Simulation summary

Crystal	Symmetry	Method	Remark	Magnetic moment [μB/atom]
Hg₃Zn₂(PO₄)₂	P2₁/c	r2SCAN+rVV10	-	0.00
Tl₂PdS₂	Pbam	r2SCAN+rVV10	-	0.00
Nd₂Ti₃O₉	Pnma	r²SCAN	4f moments left out	0.00
LiMgPdAl	R-3m	r²SCAN	-	0.00
BaNi2P4	Immm	r²SCAN	-	0.00
TlSbS₂	P1̄	r²SCAN	-	0.00
Mg₂Zn₂Nb₂O₉	P3̄c1	r2SCAN+rVV10	-	0.00
HfZrO₄	P4̄m2	PBEsol	-	0.00
CaBr2Cl4	P2/m	r²SCAN	-	0.00
SrAg₄Sb₂	R3̄m	vdW-DF-cx	-	0.00
LiRh	Pnma	r2SCAN+rVV10	-	0.00
Lu2Pd6BH	Fm-3m	r²SCAN	-	0.00
BaInGa	C2/m	r²SCAN	-	0.00
Li₈BaAu	P3̄m1	r2SCAN+rVV10	-	0.06
ZrGa₅	Cmmm	r²SCAN	-	0.00
LiCePd₆	Fm3̄m	r²SCAN	-	0.00
BeMoO₄	I4̄	r²SCAN	-	0.00
Bi₂S₂BrCl	P3m1	r2SCAN+D4	-	0.00
Li₄RuRhSi₃	Imm2	r²SCAN	-	0.00
Ba4PtGa2	P-3m1	r²SCAN	-	0.00
Tl₂LaTe₃	P3̄m1	r2SCAN+rVV10	-	0.00
Ruddlesden-Popper Sr₂MnO₄	-	r2SCAN+U	-	0.00
Mo₅GaGe₂	I4/mcm	r²SCAN	-	0.00
Y₈C₃I₉	C2/m	r2SCAN+rVV10	-	0.00